DFT results

[r²SCAN molecular dynamics] β-Si₃N₄(0001) with F and NH coverages of 6.0 and 6.0 nm⁻², recoil ejection of SiF from the surface, 21.86 eV recoil of SiF as a whole along the outward surface normal, 3 Si-N bonds to the surface, Si 1.28 Å below the highest atom, 1.50 nm² cell, 0 K, single trajectory, departing fragment = kicked atoms plus any ligands still attached, minus any atoms that broke away: force pulling the departing fragment back (at 5.73 fs) = 7.75 eV/Å, force pulling the departing fragment back (at 11.63 fs) = 9.38 eV/Å, force pulling the departing fragment back (at 19.05 fs) = 7.57 eV/Å, force pulling the departing fragment back (at 27.44 fs) = 6.20 eV/Å, force pulling the departing fragment back (at 37.19 fs) = 5.05 eV/Å, force pulling the departing fragment back (at 52.19 fs) = 3.86 eV/Å
[PBEsol on HSE06 geometries] zinc-blende GaAs (F-43m), Si on Ga's site next to interstitial H, charge +1, spin 1/2, about C3v symmetry, nucleus: As with 1 H at 1.86 Å and 3 Ga at 2.43 Å, with the most spin (remark: this charge is never the stable one; the isotropic part lacks core polarization; in a test radical the isotropic part was over 25% off the all-electron value): isotropic ⁷⁵As hyperfine coupling a = 110 MHz, axial ⁷⁵As hyperfine coupling b (A∥ = a + 2b) = 163 MHz
[TASK] H interstitial near the HfO₂/GaAs(110) interface, 5.4 Å into the amorphous HfO2 from interface 1, the upper (110) face of GaAs against HfO2, bonded to 1 O at charge +1, bonded to 2 Hf at charge -1 (remark: one site in one model; the H stays a proton, with its electrons on the stack's own atoms; the same calculation in HSE06 missed its lab check): effective correlation energy U (charge 0) = -3.34 eV
[harmonic transition-state theory on optB88-vdW//rev-vdW-DF2] chd* → cyclo[CH₂CHCHCHCHCH]* + H* on the (111) facet of Ir precovered with 6.8 Cl per square nanometre, 1.03 nm² cell, chd: 1,3-cyclohexadiene (remark: the same calculation in rev-vdW-DF2 missed its lab check on clean surfaces' barriers; the barrier may be too high, as the path starts above the reactants' lowest state; the layer rearranges into a higher form than its reference, and a lower one may exist; any barrier to entering the layer is left out; may be too fast, as any rise to the separated fragments isn't counted): log10 of the reaction probability per collision from the gas (300 °C, if the layer doesn't block it) = -1.5
[rev-vdW-DF2] N₂H₄/Ru(0001) (methylcyclopentadienyl precoverage 1.9 nm⁻²), in-plane cell area 1.59 nm² (remark: this method missed its lab check on clean surfaces): adsorption energy (negative if bound) = -1.13 eV
[DFT-r2SCAN] N_O near the a-Al₂O₃/a-InGaZn₄O₇ interface, site in the amorphous Al₂O₃ film, 0.0 Å off interface 1, bonds to 2 aluminum and 2 zinc (remark: one site in one model; includes a wider rearrangement of the stack; not converged with the cell's size; the same calculation in HSE06 missed its lab check): effective correlation energy U (charge +1) = 0.06 eV
[HISS] N vacancy with added O near the interface of SiO₂ on the polar faces of GaN, 5.9 Å inside GaN from interface 2, SiO₂/GaN on the (0001̄) N face (remark: one site in one model; shallow levels aren't counted): stable charge across the gap of GaN = 1 e
[r²SCAN with semicore states] In₂O₃ in the amorphous state, O atom (bonded to 3 In at 2.02 to 2.12 Å), defect-free, melt-quenched sample 7 (remark: such values missed their lab check; a learned potential made the glass): quadrupole coupling C_Q of ¹⁷O = 5.32 MHz
[DFT-r2SCAN] amorphous In-Ga-Zn oxide (In:Ga:Zn = 2:3:1), Ga atom (bonded to 5 O; 3.91 Å from the defect) (the lower in shift of 2 such) at an O vacancy holding two H (charge +2; as one H on metal and a hydroxyl; the missing O was bonded to 1 In and 2 Ga; nearest metals Ga at 1.9 Å, In at 2.1 Å, Ga at 2.5 Å, In at 3.1 Å and Ga at 3.5 Å) (remark: not checked against measurements; a learned potential made the glass; without the cell's charged background, about 0.2 eV higher per unit of positive charge; with the core hole its sign may differ): initial-state Ga 1s binding-energy shift (relative to its element's mean in the defect-free film) = -0.26 eV, initial-state Ga 1s binding-energy shift (relative to the same atom without the defect) = 0.02 eV
[r²SCAN+rVV10 on rev-vdW-DF2 geometries] fully OH-capped 4H-SiC(0001) surface, one OH per topmost Si, ordered monolayer of the silanetriol C11H26O3Si (O-H* + R-Si(OH)3 → O-Si(OH)2R* + H2O, R = undecyl), 3.49 × 10¹⁴ molecules/cm², 2 per cell (remark: this kind of calculation missed its lab check; on the hexagonally stacked one of this polytype's two terraces; such changes were mostly too negative; the silanes aren't cross-linked; the uncoated slab has two close forms, which differ in work function): change in work function on coating (the step in the vacuum level, with no band bending) = 0.55 eV
[ωB97X-D3(BJ)] gas-phase RhCl₃ + HF → RhHCl₃F oxidative addition transition state, on the triplet surface: magnitude of the imaginary frequency = 867 cm-1, total Hirshfeld charge on the first reactant's atoms = 0.12 e, net spin population on the first reactant's atoms = 1.89
[LAK on r²SCAN geometries] amorphous indium gallium zinc oxide with an atomic ratio of In:Ga:Zn = 3:2:1, Ga atom (bonded to 4 O; 3.33 Å from the defect) at interstitial H (charge +1; as a hydroxyl; nearest metals In at 2.5 Å, In at 2.5 Å, In at 2.6 Å, In at 3.1 Å and Ga at 3.3 Å) (remark: such values missed their lab check; a learned potential made the glass): quadrupole coupling C_Q of ⁷¹Ga = 22.9 MHz
[DD-r²SCAN] Si (elemental silicon), Si–Bi defect pair (Siᵢ–Bi_Si), total magnetization (μB): 0 for q = +1, 1 for q = 0, metastable minimum for q = +1 (remark: it has rearranged away from the named sites; such values missed their lab check): emission width at 0 K (electron capture at charge +1) = 0.05 eV, emission width at 0 K (hole capture at charge 0) = 0.05 eV
[r²SCAN+rVV10] SnS-type Sn₂SeTe monolayer, SnSe side up and SnTe side down, zigzag-direction polar variant, lattice of the polar phase (remark: not checked against measurements): energy relative to the polar form = 71.33 meV per 4-atom cell
[DFT-r2SCAN] amorphous In-Ga-Zn oxide (In:Ga:Zn = 1:3:6), O atom (bonded to 2 Ga and 1 Zn; 3.78 Å from the defect) at an O vacancy (charge +2; the missing O was bonded to 1 In and 3 Zn; nearest metals Zn at 2.0 Å, Zn at 2.0 Å, In at 2.4 Å, Zn at 2.5 Å and Zn at 2.9 Å) (remark: such values missed their lab check; a learned potential made the glass): quadrupole coupling C_Q of ¹⁷O = 4.77 MHz, field-gradient asymmetry η = 0.36
[r²SCAN+rVV10] GaN(101̄0) passivated with a single NH₂ on every outermost Ga and a single H on every outermost N, etch step *NH + HBr(g) → Br (held as an anion, near the surface but with no covalent bond to it) + *NH-H (HBr splitting its H-Br bond), simulation cell of 0.99 nm²: length of the new N-H bond in the product = 1.03 Å